Simulation summary

[DD-r2SCANH with spin-orbit coupling] LiBi3Si2O9 (P21/c): DD-r2SCANH minimum direct gap minus fundamental gap = 0.10 eV
[DD-r2SCANH with spin-orbit coupling] orthorhombic Cd3ZnO4 (Pmn2_1): DD-r2SCANH minimum direct gap minus fundamental gap = 0.00 eV
[DD-r2SCANH with spin-orbit coupling] orthorhombic AgZnGaS3 (C222_1): DD-r2SCANH minimum direct gap minus fundamental gap = 0.00 eV
[DD-r2SCANH] rhombohedral KSmSe2 (R-3m) (remark: 4f levels left out): DD-r2SCANH minimum direct gap minus fundamental gap = 0.73 eV
[DD-r2SCANH with spin-orbit coupling] orthorhombic SrLaGa3O7 (Cmm2): DD-r2SCANH minimum direct gap minus fundamental gap = 0.00 eV
[DD-r2SCANH with spin-orbit coupling] Zn(IO3)2·2H2O (P-1): DD-r2SCANH minimum direct gap minus fundamental gap = 0.36 eV
[DD-r2SCANH with spin-orbit coupling] tetragonal CdZn4Se5 (I-4): DD-r2SCANH minimum direct gap minus fundamental gap = 0.00 eV
[DD-r2SCANH with spin-orbit coupling] orthorhombic rubidium barium orthophosphate (Pnma): DD-r2SCANH minimum direct gap minus fundamental gap = 0.00 eV
[DD-r2SCANH with spin-orbit coupling] trigonal InGeS3 (P-31m): DD-r2SCANH minimum direct gap minus fundamental gap = 0.72 eV
[DD-r2SCANH with spin-orbit coupling] tetragonal AgGa5S8 (P-42m): DD-r2SCANH minimum direct gap minus fundamental gap = 0.27 eV
[DD-r2SCANH with spin-orbit coupling] CuC2H4SI (P4/n): DD-r2SCANH minimum direct gap minus fundamental gap = 0.16 eV
[DD-r2SCANH with spin-orbit coupling] tetragonal InSn2I5 (I4/mcm): DD-r2SCANH minimum direct gap minus fundamental gap = 0.20 eV
[DD-r2SCANH with spin-orbit coupling] MgCd2ZnSe4 (I-4): DD-r2SCANH minimum direct gap minus fundamental gap = 0.00 eV
[DD-r2SCANH with spin-orbit coupling] rhombohedral KInO2 (R-3m): DD-r2SCANH minimum direct gap minus fundamental gap = 0.15 eV
[DD-r2SCANH with spin-orbit coupling] spinel zinc gallium oxide (Fd-3m): DD-r2SCANH minimum direct gap minus fundamental gap = 0.18 eV
[DD-r2SCANH with spin-orbit coupling] rhombohedral Rb2GeTeO6 (R3): DD-r2SCANH minimum direct gap minus fundamental gap = 0.18 eV
[DD-r2SCANH with spin-orbit coupling] triclinic CsSnSe3 (P-1): DD-r2SCANH minimum direct gap minus fundamental gap = 0.21 eV
[DD-r2SCANH with spin-orbit coupling] rhombohedral Sr6YGa(BO3)6 (R-3): DD-r2SCANH minimum direct gap minus fundamental gap = 0.07 eV
[DD-r2SCANH with spin-orbit coupling] rhombohedral SrGe(BO3)2 (R-3): DD-r2SCANH minimum direct gap minus fundamental gap = 0.31 eV
[DD-r2SCANH with spin-orbit coupling] monoclinic Hf2TiO6 (P2_1/c): DD-r2SCANH minimum direct gap minus fundamental gap = 0.04 eV
[DD-r2SCANH with spin-orbit coupling] orthorhombic K2ZnTe2 (Ibam): DD-r2SCANH minimum direct gap minus fundamental gap = 0.22 eV
[DD-r2SCANH with spin-orbit coupling] triclinic MgSb4O8 (P-1): DD-r2SCANH minimum direct gap minus fundamental gap = 0.30 eV
[DD-r2SCANH with spin-orbit coupling] orthorhombic strontium dioxide (Immm): DD-r2SCANH minimum direct gap minus fundamental gap = 0.14 eV
[DD-r2SCANH with spin-orbit coupling] hexagonal perovskite Ba5Nb4O15: DD-r2SCANH minimum direct gap minus fundamental gap = 0.02 eV